Simulation summary

TiCuZnAl in No. 47 by RPA@r2SCAN → formation energy -0.23 eV per atom
WTiAl10 in P312 by PBEsol → formation energy -0.17 eV per atom
CdPSe<sub>3</sub> in No. 148 by r2SCAN+D3(BJ) → formation energy -0.42 eV per atom
GaAl<sub>3</sub>P<sub>2</sub>Sb<sub>2</sub> in No. 8 by LDA (remark: doubtful: it includes the strain energy of another functional's geometry) → formation energy -0.30 eV per atom
KSnH in No. 40 by BEEF-vdW → formation energy -0.18 eV per atom
CaMgAsN<sub>3</sub> in No. 4 by PET-OMat-S (machine-learned potential) → formation energy -0.59 eV per atom
Cs2NaInCl6 in Fm-3m by TM → formation energy -1.85 eV per atom
TiIrRhCu in No. 47 by r²SCAN → formation energy -0.58 eV per atom
Ru3CoNi2 in Pmmm by PBEsol → formation energy 0.16 eV per atom
Hf<sub>2</sub>SnS<sub>3</sub>Se<sub>3</sub> in No. 156 by vdW-DF-C09 (remark: doubtful: it includes the strain energy of another functional's geometry) → formation energy -1.23 eV per atom
CsNO<sub>2</sub> in No. 38 by HSE06 → formation energy -0.91 eV per atom [measured: CsNO2 (Pm-3m): formation enthalpy = -85 kcal/mol (298 K)]
Ti2NiAu in P4mm by revTPSS (remark: doubtful: it includes the strain energy of another functional's geometry) → formation energy -0.37 eV per atom
CsRbKIrBr6 in F-43m by r²SCAN → formation energy -1.47 eV per atom
CaAl<sub>2</sub>Te<sub>2</sub>Se<sub>2</sub> in No. 30 by LDA (remark: doubtful: it includes the strain energy of another functional's geometry) → formation energy -0.95 eV per atom
BaCaLa<sub>2</sub>Au in No. 123 by r²SCAN → formation energy -0.24 eV per atom
ordered Sr<sub>0.5</sub>Ca<sub>0.5</sub>Cu in No. 38 by vdW-DF-cx (remark: doubtful: it includes the strain energy of another functional's geometry) → formation energy -0.08 eV per atom
YNi4Sn in Cmmm by rVV10 → formation energy -0.37 eV per atom
Au<sub>9</sub>InSb<sub>2</sub> in No. 164 by r²SCAN → formation energy 0.04 eV per atom
MgAl<sub>2</sub>HfO<sub>6</sub> in No. 146 by BLYP → formation energy -3.26 eV per atom
Zr2Zn3In in Pmm2 by SevenNet-0 (machine-learned potential) → formation energy -0.27 eV per atom
HfSn<sub>3</sub>Zr<sub>4</sub>N<sub>2</sub> in No. 69 by LDA (remark: doubtful: it includes the strain energy of another functional's geometry) → formation energy -0.63 eV per atom
PdSnS<sub>2</sub> in No. 166 by WC → formation energy -0.40 eV per atom
Ru<sub>2</sub>Si<sub>3</sub> in No. 139 by r2SCAN+D3(BJ) → formation energy -0.41 eV per atom
Sr<sub>2</sub>IrRhIn<sub>4</sub> in No. 38 by r²SCAN → formation energy -0.56 eV per atom
LiBiTi<sub>2</sub>O<sub>6</sub> in No. 99 by r2SCAN+D3(BJ)-ATM → formation energy -2.67 eV per atom
CsKBiF<sub>6</sub> in No. 156 by mBEEF → formation energy -2.60 eV per atom
W<sub>2</sub>MoGeC<sub>4</sub> in No. 156 by PET-OMat-S (machine-learned potential) → formation energy 0.52 eV per atom
HfMoSi<sub>2</sub>C<sub>4</sub> in No. 156 by PET-OMat-S (machine-learned potential) → formation energy 0.06 eV per atom
Si<sub>6</sub>C<sub>4</sub>SnGe in No. 8 by LDA → formation energy 0.50 eV per atom
Ca<sub>4</sub>Sn<sub>2</sub>SeS<sub>7</sub> in No. 6 by PBEsol → formation energy -1.43 eV per atom
defect stannite ZnGa<sub>2</sub>Se<sub>4</sub> by r2SCAN+D3(BJ)-ATM → formation energy -0.76 eV per atom
Hf<sub>3</sub>Co<sub>2</sub>Cu in No. 123 by HSE06 → formation energy -0.05 eV per atom